Simulation summary

Q: What does LAK on r2SCAN geometries give for an O atom (bonded to 4 In; 3.09 Å from the defect) at an O vacancy (charge 0; the missing O was bonded to 3 In and 1 Zn; nearest metals In at 1.7 Å, Zn at 1.9 Å, In at 2.5 Å, In at 2.6 Å and In at 3.2 Å) in amorphous oxide with a metal composition of In:Ga:Zn = 2:1:3 (remark: such values missed their lab check; a learned potential made the glass; includes a lasting rearrangement of the glass)?
A: The ¹⁷O quadrupolar coupling constant C_Q is -1.34 MHz.

Task: estimate the HSE06 on r2SCAN geometries result for a Ga atom (bonded to 5 O at 1.89 to 1.98 Å) in amorphous In-Ga-Zn oxide (In:Ga:Zn = 1:3:2) (defect-free, quenched sample 6) (remark: such values missed their lab check; a learned potential made the glass).
Answer: ⁷¹Ga C_Q 15.1 MHz

Q: What does HISS give for Hg on the Ti site in rutile (TiO2) (spin magnetic moments of 1 and 0 μB in charge states -1 and -2, respectively) (remark: one charge is never the lowest (negative U); depends on the cell's size)?
A: The mass-weighted structural difference ΔQ = (Σ mi ΔR_i²)^½ between charge states -1 and -2 is 1.86 amu^½ Å and the peak atomic displacement for the -1/-2 charge-state pair is 0.17 Å.

Q: What does transition-state theory on RPBE give for a single In atom adsorbed at a close-packed step of Ni(100) (remark: the same calculation in r2SCAN+rVV10 missed its lab check on barriers)?
A: The rate constant k(25 °C) per path for terrace hops is 3.7e+08 s⁻¹, the rate constant k(100 °C) per path for terrace hops is 2.1e+09 s⁻¹, the rate constant k(250 °C) per path for terrace hops is 1.5e+10 s⁻¹ and the rate constant k(400 °C) per path for terrace hops is 4.3e+10 s⁻¹.

Task: estimate the DFT-r2SCAN result for an O atom (bonded to 4 Zn at 1.90 to 1.99 Å) in amorphous Ga-Zn oxide (Ga:Zn = 1:5) (defect-free, quenched sample 7) (remark: such values missed their lab check; a learned potential made the glass).
Answer: ¹⁷O quadrupolar coupling constant C_Q 2.41 MHz and electric field gradient asymmetry parameter 0.78

Task: estimate the LAK on r2SCAN geometries result for an O atom (bonded to 2 Ga and 2 Zn; to 2 Ga and 1 Zn without the defect; 3.12 Å from the defect) at an O vacancy (charge +2; the missing O was bonded to 1 Ga and 2 Zn; nearest metals Zn at 2.5 Å, Zn at 2.5 Å, Ga at 2.8 Å, Ga at 3.1 Å and Ga at 3.4 Å) in amorphous oxide of Ga and Zn in the atomic ratio 1:1 (remark: such values missed their lab check; a learned potential made the glass; includes a lasting rearrangement of the glass).
Answer: ¹⁷O quadrupolar coupling constant C_Q -2.56 MHz

Q: What does r2SCAN+rVV10 give for a bilayer of GaSe-type In2SeTe (Se-In-In-Te from the bottom) with its upper layer shifted 5/6 of the cell's long diagonal from AbbA AbbA stacking (sites lettered from the bottom, anions in capitals, AbbA BccB is at 1/3) (remark: not checked against measurements)?
A: The relative energy with respect to AbbA BccB stacking is 61.08 meV per unit cell, the interlayer distance between facing atomic planes is 3.713 Å and the dipole potential step (upper vacuum relative to lower vacuum) is 556.4 mV.

Q: What does rev-vdW-DF2 give for subsurface interstitial F under the Si-terminated PtSi(011) surface (axes b < a < c, the most weakly bound atom of an adsorbed layer of 5.1 F atoms/nm² (4 per cell), with the others left on the surface, most stable site 2.37 to 4.73 Å deep)?
A: The maximal host-lattice displacement u_max produced jointly by all F atoms in the cell is 0.97 Å and the F-induced host strain energy (supercell total for all F atoms) is 2.47 eV.

Q: What does ωB97M-V with measured sublimation enthalpies give for the net process consuming one RhF6(g) and 3/2 Al(CH3)3(g) and producing 3/4 Al(CH3)2F(g), 3/4 AlF3(g) and 3 CH3F(g) per atom of solid Rh deposited (remark: this method missed its lab check)?
A: The enthalpy change of the reaction at 298 K is -12.83 eV.

Q: What does PW6B95-D3(BJ)//ωB97X-D3(BJ) give for the gas-phase oxidative addition of SiH4 to CoH(PF3)3 to form CoH2(SiH3)(PF3)3 (remark: the same calculation in ωB97M-V missed its lab check on transition metals' reaction enthalpies)?
A: The 298 K reaction enthalpy is -103.7 kJ mol⁻¹.

Q: What does RPBE//rev-vdW-DF2 give for the reaction ZrCpCl3* → Zr(cyclo[CCHCHCHCH])Cl3* + H* on Si-terminated ZrSi2(021) (axes c < a < b) (remark: the barrier may be too low, as DFT didn't follow the whole path; the reactant is unbound in this method, so this means little)?
A: The activation energy (Ea) relative to the adsorbed reactant state is 1.33 eV.

Task: estimate the HSE06 ΔSCF on r2SCAN geometries result for an O atom (neighbours Ga at 1.86 Å (which has 4 O), Ga at 1.93 Å (5 O), In at 2.24 Å (6 O); 2.55 Å from the defect) at interstitial H (charge -1; as H on metal; nearest metals Ga at 1.7 Å, Zn at 1.7 Å, Ga at 2.5 Å, In at 3.5 Å and In at 3.6 Å) in amorphous oxide with a metal composition of In:Ga:Zn = 2:3:1 (remark: not checked against measurements; a learned potential made the glass; usually not the lowest form at this charge; includes a lasting rearrangement of the glass; without the cell's charged background, about 0.2 eV higher per unit of positive charge).
Answer: EB(O 1s) − ⟨EB(O 1s, defect-free film)⟩ -0.24 eV

Q: What does PBEsol on r2SCAN geometries give for one impact of a neutral 50 eV Ar atom on Si(100)-(2×1), with one F on each dimer atom (incident at 75° from the normal, on a line that passes 0.63 Å from F 1.5 Å above the top and 1.83 Å from F 1.5 Å above the top, slab at 0 K) (remark: not checked against measurements; an atom too slow to escape was removed all the same; one trajectory, not a mean)?
A: The E_final − E_initial (relaxed slab + outgoing species at rest vs. untouched slab + free projectile) is 8.64 eV.

Q: What does DFT-HSE06 give for H_i near the Si3N4/GaN(1-100) interface (2.2 Å into the GaN from interface 2, bonded to 1 N at charge +1, bonded to 3 Ga at charge -1, Fermi level at the VBM of GaN, against H2 molecules) (remark: one site in one model; its rebonding leaves an atom further out short of a bond; not checked against measurements)?
A: The defect formation energy E_f for q = +1 is -1.24 eV.

Task: estimate the r2SCAN+rVV10//rev-vdW-DF2 result for the reaction 13 Al(CH3CH(CH2)CH3)3(g) + 9 Cu(P(CH3)3)(acac)(g) → Cu9Al4(s) + 9 Al(CH3CH(CH2)CH3)2(acac)(g) + 21 CH3C(CH2)CH3(g) + 9 P(CH3)3(g) + 21/2 H2(g) (acac: acetylacetonate) (remark: this method missed its lab check, putting depositions too far uphill).
Answer: electronic energy change of the reaction, ΔE -8.94 eV, free energy change of the reaction at 200 °C, 1 bar of each gas -29.76 eV, free energy change of the reaction at 300 °C, 1 bar of each gas -33.43 eV and free energy change of the reaction at 400 °C, 1 bar of each gas -37.09 eV

Task: estimate the ωB97M-V/SMD//B3LYP-D4 result for the aqueous cleavage of the Ga-O bond of GaF2(H2O)-OGa(OH)2(H2O) (a cluster model of Ga2O3) by HF (3 further explicit waters, etchant at 1 mol/L, a path on which the metal first binds the new group) (remark: this method missed its lab check; includes the metal's uptake of water; the metal may hold too few waters; forms with a further bridge, which can be much lower, were left out).
Answer: reactant complex (RC) electronic energy relative to infinitely separated reactants -119.9 kJ mol⁻¹, ΔEel(separated reactants → TS1, Ga–F formation + H transfer) -80.3 kJ mol⁻¹ and electronic energy of the intermediate (bond intact, new non-water ligand on the metal) relative to separated reactants -133.2 kJ mol⁻¹

Q: What does RPBE//r2SCAN+rVV10 give for the reaction 1/2 Cl2(g) → Cl(surface) on initially clean Ru(10-10) after adsorption of 17.4 Cl atoms per nm² (cell area 0.92 nm²) (remark: r2SCAN+rVV10 missed its lab check; a rebuilt layer, which a real surface needn't reach; its electronic state is in doubt; r2SCAN+rVV10's magnetism here may be an artefact)?
A: The integral reaction energy at this coverage, averaged from zero coverage is -0.98 eV and the average ΔE of reaction over the coverage range from 13.1 per nm² to the present coverage is -0.13 eV.

Task: estimate the r2SCAN+rVV10 result for a wurtzite Al0.67Sc0.33N(0001) film sandwiched between two Pt(111) electrodes under short-circuit boundary conditions (8 cation planes thick, ordered alloy with zigzag chains of the rarer cation, fcc Pt strained to fit the film, abrupt single-domain model, polarized from bottom to top, with one N vacancy in the layer of cation plane 3 from the bottom, one per 55 Å², neutral cell, planes counted from the interface that the polarization points away from) (remark: not checked against measurements).
Answer: out-of-plane polar cation–anion displacement in cation layer 1 0.36 Å, out-of-plane polar cation–anion displacement in cation layer 2 0.42 Å, out-of-plane polar cation–anion displacement in cation layer 3 0.48 Å, out-of-plane polar cation–anion displacement in cation layer 4 0.53 Å, out-of-plane polar cation–anion displacement in cation layer 5 0.54 Å and out-of-plane polar cation–anion displacement in cation layer 6 0.53 Å

Task: estimate the DFT-r2SCAN result for a Ga atom (bonded to 4 O; 3.07 Å from the defect) (the lower in coupling of 2 such) at an O vacancy (charge +2; the missing O was bonded to 1 Ga and 2 Zn; nearest metals Zn at 2.3 Å, Zn at 2.4 Å, Zn at 2.9 Å, Ga at 3.0 Å and Ga at 3.1 Å) in amorphous In-Ga-Zn oxide (In:Ga:Zn = 1:3:6) (remark: such values missed their lab check; a learned potential made the glass; includes a lasting rearrangement of the glass).
Answer: ⁷¹Ga C_Q -17.6 MHz and electric field gradient asymmetry parameter 0.21

Task: estimate the r2SCAN with HSE06 band edges result for the Mn interstitial in tetragonal perovskite PbTiO3 (remark: a lower state may be missing; a further charge may be stable).
Answer: highest stable charge q 3 e and lowest stable charge state q 0.00 e

Q: What does optB86b-vdW give for a bilayer of H-WSeTe (Se-W-Te from the bottom) sliding from AbA BaB to AbA CbC stacking (site letters run upward through the stack, cations lowercase and anions uppercase) (remark: not checked against measurements)?
A: The lattice constant set equal to that of the freestanding monolayer is 3.410 Å, the change in the vacuum-to-vacuum electric potential difference, top minus bottom is -47.4 mV and the switchable P_2D (half the absolute change in vertical dipole per area) is 0.210 pC/m.

Q: What does rev-vdW-DF2 give for SiHCl3 on Si-terminated NbSi2(10-12) with 3.9 preadsorbed N(CH3)2 per nm² (A = 1.53 nm²) (remark: this method missed its lab check on clean surfaces)?
A: The chemisorption or physisorption energy (negative if bound) is -0.40 eV.

Task: estimate the DD-RSH-CAM result for Ge on the Ga site in CuAu-ordered GaAlAs2 (atomically ordered alloy) (remark: not converged with the cell's size; a lower state may be missing; a charge may not be stable; this method missed its lab check).
Answer: (0/-1) level's depth below the conduction band minimum 0.10 eV

Q: What does DFT-r2SCAN give for Ba on Al's site in GaAl7N8 (Cm) (an ordered alloy, on the 2a site with 4 N neighbours at a mean 1.90 Å)?
A: The Bader charge of the Ba atom in charge state -1 is 1.26 e.

Q: What does DFT-PBEsol give for HfO2 in the polar orthorhombic Pca2_1 structure with S substituted on 1.56% of the anion sites (zero stress, Hf32O63S supercell, homogeneous switching via Pbcm with O atoms crossing the cation planes) (remark: not checked against measurements)?
A: The barrier height for polarization switching is 150.2 meV per formula unit, the energy of the switched state relative to the initial state, with the dopant sites unchanged is 0.1 meV per formula unit and the ½ΔP on switching, c-axis component is 65.0 μC/cm2.

Q: What does LAK on r2SCAN geometries give for an O atom (bonded to 2 In and 1 Ga; 2.55 Å from the defect) at an O vacancy with one H 2.1 Å away (charge -1; as H on metal; the missing O was bonded to 2 In and 1 Ga; the metals nearest to the vacant site are Ga at 1.5 Å, In at 1.7 Å, In at 2.3 Å, Ga at 3.8 Å and In at 3.9 Å) in amorphous oxide with a metal composition of In:Ga:Zn = 2:1:1 (remark: such values missed their lab check; a learned potential made the glass; metals trap two of the electrons, and in HSE06 such forms are almost never as stable as charge +1)?
A: The ¹⁷O quadrupolar coupling constant C_Q is 5.23 MHz.

Q: What does rev-vdW-DF2 give for the dissociation of adsorbed HCHO into adsorbed HCO and H on CH2CHCH2-precovered Ir(111) (2.9 CH2CHCH2 per nm²) (A = 1.03 nm²) (remark: the saddle is mainly another motion than the bond's breaking)?
A: The carbon-hydrogen distance in the activated complex (bond being broken) is 1.17 Å, the abs(ν_imag) at the TS, rigid slab is 140 cm-1, the q_ads(TS), net Bader charge is -0.50 e and the zero-point energy contribution to the forward activation barrier is -0.06 eV.

Q: What does DFT-r2SCAN give for P migration by the interstitial mechanism in Ti2AlC (P63/mmc) (at the highest saddle for diffusion in three dimensions, P next to 3 Ti and 3 Al, host C displaced off the lattice sites)?
A: The ħω of P (softer of two modes perpendicular to the path, fixed host) is 39 meV and the ħω of P (stiffer of two modes perpendicular to the path, fixed host) is 63 meV.

Q: What does r2SCAN molecular dynamics give for one impact of a neutral 25 eV Ar atom on GaN (0001) bearing three Cl atoms for each four Ga atoms of the top layer (0° incidence, aimed 0.1 Å from the midpoint of the widest opening between the uppermost atoms, line of flight 0.89 Å from a Ga atom lying 0.1 Å beneath the top and 0.96 Å from a N atom lying 0.7 Å beneath the top, T_slab = 0 K, depths below the topmost host atom (negative above)) (remark: one trajectory, not a mean)?
A: The distance from the projectile to the nearest atom at 1.2 fs is 3.68 Å, the distance from the projectile to the nearest atom at 7.1 fs is 3.18 Å, the distance from the projectile to the nearest atom at 13 fs is 2.74 Å, the distance from the projectile to the nearest atom at 19.1 fs is 2.42 Å, the distance from the projectile to the nearest atom at 25.6 fs is 2.29 Å and the distance from the projectile to the nearest atom at 32.5 fs is 1.93 Å.

Task: estimate the r2SCAN+rVV10 result for anatase TiO2 with 1 In for Ti and 1 Sb for Ti in 16 formula units (lowest arrangement found, stress-free, space group P1) (remark: not checked against measurements).
Answer: shortest unit-cell edge 3.792 Å, intermediate unit-cell length 3.803 Å, maximum lattice parameter 9.680 Å, volume per f.u. 34.91 Å³ and greatest distance of any atom from its ideal site 0.18 Å

Q: What does HSE06 ΔSCF give for an O atom (bonded to 3 Si at 1.79 to 1.85 Å; 4.3 Å from the defect's centre; 4.5 Å into the amorphous SiO2 from the interface) at an O vacancy (charge +2; 5.5 Å into the amorphous SiO2 from the interface) in a stack of SiO2 layer on the (1-100) surface of GaN (remark: atoms' shifts narrowly missed their lab check; one small model of the interface)?
A: The core-level shift (CLS) of O 1s from its mean binding energy inside the pristine (defect-free) amorphous SiO2 is 3.20 eV.

Q: What does r2SCAN+rVV10 give for the reaction Ga-O + H2 → Ga-H + H-O of one molecule with one Ga-O bond in Ga2O3 with an amorphous structure (attack at the Ga of one GaO5 unit, 1.92 Å bond taken as typical, leaving O shared by 3 Ga at 113° and 115° to this bond) (remark: a learned potential made the glass; other bonds change too; reducing the cations instead may be far more favourable)?
A: The ZPE correction to ΔE_rxn (relative to the separated gas molecule and glass) is 0.23 eV.